We ran r2SCAN+rVV10 on a shorted wurtzite-Al₀.₆₇Sc₀.₃₃N (0001) capacitor with Mo(110) as the lower and Al(111) as the upper electrode (8 cation planes thick, ordered alloy with zigzag chains of the rarer cation, bcc Mo and fcc Al strained to fit the film, abrupt single-domain model, polarized toward the top interface, at the interface that the polarization points away from) (remark: not checked against measurements) and found that its density of atomic contacts across the interface between film-side N and electrode-side Mo is 19.3 per nm², its shortest distance from a film nitrogen atom to an electrode molybdenum atom is 2.07 Å, its average N–Mo contact length (N in the film, Mo in the electrode) is 2.33 Å, its density of atomic contacts across the interface between film-side Al and electrode-side Mo is 13.3 per nm², its shortest distance from a film aluminum atom to an electrode molybdenum atom is 2.66 Å and its average Al–Mo contact length (Al in the film, Mo in the electrode) is 2.92 Å. When the recoil ejection of TiH from the surface of initially clean TiN(100) surface with H added to a coverage of 11.2 × 10¹⁴ cm⁻² (E_recoil = 8.857 eV applied to TiH as a whole, directed along the outward surface normal, 4 Ti-N and 1 Ti-H surface bonds, Ti 2.67 Å below the topmost atom, 0.71 nm² cell, 0 K, single trajectory) is calculated with r2SCAN molecular dynamics, the spin magnetic moment within the atom-centered spheres of the TiH at 107.63 fs into the trajectory is 2.05 μ_B, the spin magnetic moment within the atom-centered spheres of the TiH at 139.13 fs into the trajectory is 2.11 μ_B, the spin magnetic moment within the atom-centered spheres of the TiH at 176.63 fs into the trajectory is 2.11 μ_B and the spin magnetic moment within the atom-centered spheres of the TiH at 218.63 fs into the trajectory is 2.10 μ_B. When a vanadium interstitial in diamond-cubic Ge (at the measured lattice, charge +2, spin 3/2, about Td symmetry, nucleus: Ge with 4 Ge at 2.44 to 2.45 Å, 6.19 Å from the atom with the most spin, mean of 12 alike) is calculated with r2SCAN on HSE06 geometries (remark: the isotropic part lacks core polarization), the isotropic hyperfine coupling A_iso of the ⁷³Ge nucleus is -0.76 MHz and the anisotropic ⁷³Ge hyperfine coupling constant b (A∥ = a + 2b) is -0.03 MHz. When atomic H adsorbed on Al/Co-terminated CoAl(110) precovered with 6.6 CH3 per nm² (0.91 nm² cell) is calculated with rev-vdW-DF2, the shortest H–Co bond length between adsorbate and surface is 1.70 Å and the shortest H–Al bond length between adsorbate and surface is 1.86 Å. We ran ωB97M-V//ωB97X-D3(BJ) on the gas-phase ligand exchange Mo((CH3)3CN)2(N(CH3)2)2 + BH3 → MoH((CH3)3CN)2(N(CH3)2) + BH2N(CH3)2 and found that its Eckart tunnelling correction κ for the highest-energy TS at 100 °C is 1, its Eckart tunnelling correction κ for the highest-energy TS at 200 °C is 1, its Eckart tunnelling correction κ for the highest-energy TS at 300 °C is 1 and its Eckart tunnelling correction κ for the highest-energy TS at 400 °C is 1. When a nearest-neighbor C_N–Ge_Al pair in wurtzite AlN (P6₃mc) (charge 0, Cs symmetry, atom: the defect's C, with 1 Ge and 3 Al as neighbours) is calculated with PBEsol at r2SCAN's lattice, the highest local vibrational mode (LVM) frequency with only this atom allowed to move is 807 cm^-1. We ran HSE06 hybrid DFT on P on Si's site with added H near the interface of nitrided SiO2 on the polar faces of 4H-SiC (0.7 Å into 4H-SiC from interface 1, Si face (0001) of 4H-SiC against nitrided SiO₂) (remark: one site in one model; its depth differs with its charge; not checked against measurements) and found that its E_bind of H (isolated-atom reference, positive = stable against loss of the atom), same charge +1 with and without the atom is 1.23 eV. When the gas-phase dissociative ionization e⁻ + Si(NH2)(NMe2)3 → Si(NH2)(NMe2)2 + NMe2⁺ (rearranged) + 2 e⁻ is calculated with B2GP-PLYP-D3(BJ)//ωB97X-D3(BJ) (remark: not checked against measurements), the thermodynamic threshold (T = 0 K) is 9.95 eV.